Simulation summary

Calculations on the reaction O-H* + Hf(MeCp)2Me(OMe) → O-Hf(MeCp)2(OMe)* + CH4 (first ligand exchange) on hydroxylated α-cristobalite SiO2(101) with 4.9 single silanols per nm² (1.63 nm² surface cell) with r²SCAN+rVV10 (remark: this method missed its lab check on barriers; a higher saddle may lie on the way) yield a forward reaction barrier from the adsorbed state of 1.02 eV, an apparent barrier referenced to separated reactants of -0.18 eV, a reverse activation energy from the adsorbed products of 2.41 eV and an energetic span δE, max(Ej − Ei) with state j after state i, desorption included of 1.02 eV.